First-principles data

According to HSE06, AlGa3In2Sb6 in P3m1 has a calculated smallest direct gap of 0.370 eV.

At the GAM level, BePb3S4 in C2/m shows a calculated smallest direct gap of 1.826 eV.

At the HSE06 level, CsMg4PAs2 in P4/mmm (at 4.5 GPa) shows a calculated smallest direct gap of 1.575 eV.

According to HSE06+D3, HfTeS4 in C2/m has a calculated smallest direct gap of 1.605 eV.